Simulation summary

When the (010) surface of O5 Ta1 V1 [P2$_{1}$/m, no. 11] (9.4 Å film) is calculated with DFT (PBE), the ⟨d$_{NN}$⟩ is 1.790 angstrom, the extent of the slab's atomic coordinates along the surface normal is 8.580 angstrom and the minimum distance between any two atoms is 1.595 angstrom.